Within r²SCAN+U, Magnéli phase V<sub>5</sub>O<sub>9</sub> is found to have a solar-weighted absorptance of an optically thick sample of 74 %, a visible light transmittance of a 10 nm film of 75 %, an energy width ΔE of the hyperbolic window of 0.00 eV and an interband ε<sub>2</sub> averaged over 800–2500 nm of 9.8.
Within r²SCAN+rVV10, BiHgSr<sub>2</sub>P [No. 11] is found to have a solar-weighted absorptance of an optically thick sample of 61 %, a visible light transmittance of a 10 nm film of 30 %, an energy width ΔE of the hyperbolic window of 0.00 eV and an interband ε<sub>2</sub> averaged over 800–2500 nm of 3.8.
half-Heusler BiPtSc was studied in DFT (r2SCAN), where its solar-weighted absorptance of an optically thick sample equals 54 %, its visible light transmittance of a 10 nm film equals 20 % and its interband ε<sub>2</sub> averaged over 800–2500 nm equals 10.
Zr<sub>2</sub>Te<sub>3</sub> [No. 11] was studied in r²SCAN+rVV10, where its solar-weighted absorptance of an optically thick sample equals 58 %, its visible light transmittance of a 10 nm film equals 42 %, its energy width ΔE of the hyperbolic window equals 0.00 eV and its interband ε<sub>2</sub> averaged over 800–2500 nm equals 24.
Ba<sub>3</sub>SiO [No. 221] was studied in r²SCAN+rVV10, where its solar-weighted absorptance of an optically thick sample equals 62 %, its visible light transmittance of a 10 nm film equals 38 % and its interband ε<sub>2</sub> averaged over 800–2500 nm equals 12.
Within DFT (r2SCAN), Pd<sub>3</sub>BaS<sub>4</sub> [No. 223] is found to have a solar-weighted absorptance of an optically thick sample of 58 %, a visible light transmittance of a 10 nm film of 35 % and an interband ε<sub>2</sub> averaged over 800–2500 nm of 15.
SnMgSr [No. 189] was studied in DFT (r2SCAN), where its solar-weighted absorptance of an optically thick sample equals 46 %, its visible light transmittance of a 10 nm film equals 18 %, its energy width ΔE of the hyperbolic window equals 0.00 eV and its interband ε<sub>2</sub> averaged over 800–2500 nm equals 6.1.
Within r²SCAN+rVV10, Ag<sub>2</sub>Br<sub>4</sub>Cl [No. 12] is found to have a solar-weighted absorptance of an optically thick sample of 78 %, a visible light transmittance of a 10 nm film of 56 %, an energy width ΔE of the hyperbolic window of 0.00 eV and an interband ε<sub>2</sub> averaged over 800–2500 nm of 4.9.
Within DFT (r2SCAN), VNdGe<sub>3</sub> [No. 194] is found to have a solar-weighted absorptance of an optically thick sample of 45 %, a visible light transmittance of a 10 nm film of 13 %, an energy width ΔE of the hyperbolic window of 0.00 eV and an interband ε<sub>2</sub> averaged over 800–2500 nm of 19.
Within DFT (r2SCAN), MgSrGe [No. 189] is found to have a solar-weighted absorptance of an optically thick sample of 48 %, a visible light transmittance of a 10 nm film of 17 %, an energy width ΔE of the hyperbolic window of 0.00 eV and an interband ε<sub>2</sub> averaged over 800–2500 nm of 4.4.
Within r²SCAN+rVV10, AlYbCsSe<sub>3</sub> [No. 63] is found to have a solar-weighted absorptance of an optically thick sample of 84 %, a visible light transmittance of a 10 nm film of 85 %, an energy width ΔE of the hyperbolic window of 0.00 eV and an interband ε<sub>2</sub> averaged over 800–2500 nm of 1.8.
Within r²SCAN+rVV10, AuBaP [No. 63] is found to have a solar-weighted absorptance of an optically thick sample of 65 %, a visible light transmittance of a 10 nm film of 42 %, an energy width ΔE of the hyperbolic window of 0.00 eV and an interband ε<sub>2</sub> averaged over 800–2500 nm of 4.2.
Within DFT (r2SCAN), SbP<sub>5</sub> [No. 11] is found to have a solar-weighted absorptance of an optically thick sample of 54 %, a visible light transmittance of a 10 nm film of 21 %, an energy width ΔE of the hyperbolic window of 0.00 eV and an interband ε<sub>2</sub> averaged over 800–2500 nm of 6.4.
Sr<sub>5</sub>Ge<sub>3</sub> [No. 140] was studied in DFT (r2SCAN), where its solar-weighted absorptance of an optically thick sample equals 59 %, its visible light transmittance of a 10 nm film equals 25 %, its energy width ΔE of the hyperbolic window equals 0.00 eV and its interband ε<sub>2</sub> averaged over 800–2500 nm equals 7.2.
Within r²SCAN+rVV10, Ca2As [I4/mmm] is found to have a solar-weighted absorptance of an optically thick sample of 70 %, a visible light transmittance of a 10 nm film of 62 %, an energy width ΔE of the hyperbolic window of 0.00 eV and an interband ε<sub>2</sub> averaged over 800–2500 nm of 3.1.
Within DFT (r2SCAN), CuBaP [No. 194] is found to have a solar-weighted absorptance of an optically thick sample of 65 %, a visible light transmittance of a 10 nm film of 35 %, an energy width ΔE of the hyperbolic window of 0.08 eV and an interband ε<sub>2</sub> averaged over 800–2500 nm of 1.4.